r2SCAN+SOC predicts that V4MoMn3 (P4/mmm, no. 123) has a magnetic anisotropy constant of -0.32 MJ/m³ and a magnetic anisotropy energy of -0.031 meV per magnetic atom.

r2SCAN+SOC gives Ti2TaPd9 (P4/mmm) a magnetic anisotropy constant of -0.44 MJ/m³ and a magnetic anisotropy energy of -0.25 meV per magnetic atom.